The C–Mg complex (CSi–MgSi) in 4H-silicon carbide (P63mc) (on the hexagonal site of Si and the quasi-cubic site of Si, net spin 3 μB at charge +1 and 2 μB at charge 0) was studied in DD-r2SCAN (remark: the spin is unsure; such values missed their lab check), where its vertical emission energy for radiative capture of an electron by the defect in charge state +1 equals 2.70 eV, its vertical photoionization energy for electron emission from charge state 0 equals 3.38 eV, its photon energy of vertical emission on hole capture at charge 0, if radiative equals 0.13 eV and its E_opt (vertical), hole photoionization to the valence band from charge +1 equals 0.80 eV.
The etch step (*O)SiF3 + HCl(g) + NH3(g) → *OH + NH3(g) + SiClF3(g) (HCl breaking the last Si-O back bond, with NH3 as the proton's relay; once the site has reacted with 2 HF) on (101) surface of α-cristobalite SiO2 with a single-silanol density of 4.9 nm⁻² (1.63 nm² cell) was studied in RPBE//r2SCAN+rVV10 (remark: not checked against measurements), where its ΔE (separated reactants → separated products) equals 0.17 eV, its E(separated products) − E(separated reactants) at the best site found equals -0.05 eV and its relative energy of the adsorbed product state (separated reactants = 0) equals 0.02 eV.
Within DFT-HSE06, the Be–vacancy complex (BeAl–VAl) in aluminum nitride (in its lowest form at each charge) (remark: the spin is unsure; not checked against measurements) is found to have a shift of the defect formation energy on -1.5% hydrostatic volume change, q = -1, Fermi level pinned at the valence band maximum of -12 meV, a shift of the defect formation energy on +1.5% hydrostatic volume change, q = -1, Fermi level pinned at the valence band maximum of -9 meV, a strain-induced shift in formation energy under -2% in-plane biaxial strain on (001), q = -1, EF = E_VBM of 120 meV, a strain-induced shift in formation energy under +2% in-plane biaxial strain on (001), q = -1, EF = E_VBM of -284 meV, a change in defect formation energy at -1% strain under uniaxial stress along [100] for charge state -1, most favorable orientation, Fermi level at the VBM of 19 meV and a change in defect formation energy at +1% strain under uniaxial stress along [100] for charge state -1, most favorable orientation, Fermi level at the VBM of -64 meV.
Within DFT-r2SCAN, an O atom (bonded to 1 In and 2 Ga; 3.18 Å from the defect) at an O vacancy holding one H (charge +1; as H on metal; the missing O was bonded to 1 In and 2 Ga; nearest metals Ga at 1.9 Å, Ga at 2.2 Å, In at 2.8 Å, In at 3.4 Å and In at 3.5 Å) in amorphous 3:1:1 indium-gallium-zinc oxide (remark: such values missed their lab check; a learned potential made the glass) is found to have a ¹⁷O quadrupole coupling C_Q (eQV_zz/h) of 5.65 MHz and an electric field gradient asymmetry parameter of 0.49.
the reaction HF + [SiF3(SiH2BH3)]⁻ → SiF4 + [SiH3(BH3)]⁻ in aqueous solution (undissociated molecules at 1 mol/L in pure water, no explicit solvent) was studied in ωB97M-V/C-PCM//B3LYP-D4 (remark: checked against only a few measurements; continuum solvation is poor at so high a charge), where its Gibbs free energy of reaction at 25 °C equals -105.6 kJ/mol.
An In atom (bonded to 5 O; 3.71 Å from the defect) at two interstitial H from a split H2 (charge 0; as one H on metal and a hydroxyl; the metals nearest to either H are Zn at 1.6 Å, Ga at 2.5 Å, Zn at 2.5 Å, Ga at 3.2 Å and In at 3.7 Å) in amorphous InGaZnO4 of low density (4.75 g/cm³) was studied in DFT-r2SCAN (remark: not checked against measurements; a learned potential made the glass; with the core hole its sign may differ), where its initial-state In 1s core-level binding energy shift relative to the In average in the defect-free film equals -0.31 eV and its ΔEB(In 1s, initial state) with respect to the same site in the defect-free cell equals 0.12 eV.
Within RPBE//rev-vdW-DF2, the Langmuir–Hinshelwood step MoO2F2* + Si* → MoO2F* + SiF* on the (110) surface of Mo precovered with 10.7 Si per nm² (1.12 nm² cell) (remark: the surface itself rearranges; an adsorbed state may be short-lived) is found to have an activation energy relative to the separately adsorbed reactants of 0.57 eV.
An O atom (bonded to 3 Hf at 2.08 to 2.16 Å; 4.3 Å into the amorphous HfO2 from the SiO2/HfO2 interface nearest the channel's upper face) in a stack of HfO2/SiO2 on Si0.5Ge0.5(001) pseudomorphically strained to Si was studied in DFT-HSE06 (remark: one small model of the interface; the alloy is an ordered stand-in), where its ground-state intrinsic atomic orbital (IAO) charge on the oxygen atom equals -0.79 e.
Mn-substituted 4H-SiC (P63mc, 2.78% of Si atoms replaced, dopant density 1.3×10²¹ cm⁻³) (periodic array of neutral dopants, site beside 4 C (quasi-cubic), at the undoped r2SCAN lattice, site symmetry 3m, no spin-orbit coupling) was studied in LAK on r2SCAN geometries (remark: not checked against measurements; another form is close in energy, and other methods may prefer it), where its computed mean energy of the lowest majority-channel dopant-induced gap band relative to the valence-band maximum equals 1.24 eV, its computed EIB,bottom − EV for the lowest majority-spin impurity band in the gap equals 0.97 eV, its computed lowest majority-spin in-gap IB top above the VBM equals 1.74 eV, its occupancy of the lowest majority-spin impurity band in the band gap equals 82 %, its Mn contribution to the lowest impurity band within the band gap, majority-spin channel equals 52 % and its fraction on the neighbours of Mn of the lowest majority-spin impurity band in the gap equals 25 %.
The Zn–H complex (Zn_Al–H_i) in sapphire (alumina) (charge +2, spin 1, about C1 symmetry, nucleus: O with 3 Al at 1.91 to 2.00 Å, with the most spin) was studied in r2SCAN on HSE06 geometries, where its e²qQ/h for ¹⁷O equals -10.9 MHz and its local spin population from Voronoi analysis equals 0.719 electrons.
Within harmonic transition-state theory on RPBE//rev-vdW-DF2, loss of one I from SiI3OC(CH3)(CHC(CH3)(O))* to form SiI2OC(CH3)(CHC(CH3)(O))* and I* on mixed Co/Si-terminated CoSi2(110) (remark: a lower, chelated state may have been missed; the saddle has no imaginary mode on a rigid slab; the reactant is unbound in this method, so this means little) is found to have a log10 of the forward rate constant in s⁻¹ at 200 °C of 8.2, a log10 of the forward rate constant in s⁻¹ at 300 °C of 9.0 and a log10 of the forward rate constant in s⁻¹ at 400 °C of 9.6.
the reaction HfH(cyclo[CCHCHCHCH])Cp(NH)* → HfHCp(NH)* + cyclo[CCHCHCHCH]* on Hf/N-terminated HfN(100) was studied in optB88-vdW//rev-vdW-DF2 (remark: this method puts whole depositions too far uphill), where its reaction energy E_rxn, non-interacting separate adsorbates equals 0.67 eV.
Within r2SCAN on HSE06 geometries, the Au–Na complex (Au_Si–Na_i) in silicon (charge +1, spin 1/2, about Cs symmetry, nucleus: Si with 3 Si at 2.33 to 2.36 Å and 1 Au at 2.42 Å, with the most spin, mean of 2 alike) (remark: the ground state is unsure; the isotropic part lacks core polarization) is found to have a ²⁹Si isotropic hf coupling (Axx + Ayy + Azz)/3 of -60.6 MHz and an axial component b of the ²⁹Si hyperfine tensor (A∥ = a + 2b) of -21.3 MHz.
one chlorine atom introduced into the amorphous Mo2C structure (in one cell, at the highest saddle of the easiest endless path, with nearby atoms Mo 2.25, Mo 2.30, Mo 2.32, Mo 2.38, C 2.56, Mo 2.72, Mo 2.86 Å away) was studied in DFT-r2SCAN (remark: a learned potential made the glass), where its AIM charge of Cl equals -0.79 e, its Cl partial volume (approx.) equals 14.0 Å³ and its maximum host-atom displacement (C atom) equals 1.83 Å.
Within DFT-HSE06, interstitial boron within the layer of free-standing single-layer 1T-SnS2 (remark: depends on the cell's size; not checked against measurements) is found to have a binding energy of the free neutral atom to the sheet (positive if bound) of 4.96 eV.
Within r2SCAN ΔSCF on r2SCAN+rVV10 geometries, a surface Al atom (bonded to 7 Al, and to Cl and W of the adsorbate; 0.3 Å above the adsorbate-free surface's top heavy atom) beside the adsorbed product of the step WCl5 → WCl4* + Cl* on bare Al(111) slab (coverage 0.91 per nm²) (remark: its lab check passed, but had no case like this; the product may have lower forms) is found to have an Al 2p3/2 binding energy (referenced to the Fermi level, calibrated to one measured line) of 73.39 eV, a binding energy offset of the aluminum 2p3/2 photoemission peak from the substrate's own peak of 0.74 eV, an Al 2p3/2 CLS in the initial-state approximation, relative to the substrate peak of 0.51 eV and a core-hole screening contribution to the Al 2p3/2 BE shift relative to the substrate signal of 0.23 eV.